Task: estimate the r2SCAN result for Sb2AsS2 (C2/m).
Answer: optical dielectric constant calculated with r2SCAN 14.55

Task: estimate the r2SCAN result for CdAlSbSe (Pca21).
Answer: optical dielectric constant calculated with r2SCAN 8.10

Measurements on CaTiO3 (Pnma) find an electronic permittivity of 6.3 (perovskite).
Q: What does r2SCAN give for orthorhombic perovskite calcium titanate?
A: The optical dielectric constant calculated with r2SCAN is 5.64.

Task: estimate the r2SCAN result for LiScO2 (I41/amd).
Answer: optical dielectric constant calculated with r2SCAN 3.94

Task: estimate the r2SCAN result for ordered Cd0.25Zn0.75Se (P-43m).
Answer: optical dielectric constant calculated with r2SCAN 6.45

Task: estimate the r2SCAN result for Ca8PbZn7O16 (Cm).
Answer: optical dielectric constant calculated with r2SCAN 4.31

Q: What does r2SCAN give for BaGa2B2O7 (Cmcm)?
A: The optical dielectric constant calculated with r2SCAN is 3.04.

Q: What does r2SCAN give for titanium(IV) carbonate (Ti(CO3)2) (Pa-3)?
A: The optical dielectric constant calculated with r2SCAN is 4.00.

Q: What does r2SCAN give for SrHf(BO3)2 (R-3)?
A: The optical dielectric constant calculated with r2SCAN is 3.13.

Task: estimate the r2SCAN result for RbBiSiS4 (P21/c).
Answer: optical dielectric constant calculated with r2SCAN 5.28

Task: estimate the r2SCAN result for Cs2PbBr6 (Fm-3m).
Answer: optical dielectric constant calculated with r2SCAN 4.20

Task: estimate the r2SCAN result for defect stannite zinc gallium selenide.
Answer: optical dielectric constant calculated with r2SCAN 6.83